DFT results

Within ωB97M-V//ωB97X-D3(BJ), the gas-phase dissociation La(CF3)2⁺ (rearranged) → La(CF3)⁺ (rearranged) + CF3 (remark: not checked against measurements) is found to have a dissociation energy at 0 K of 2.96 eV.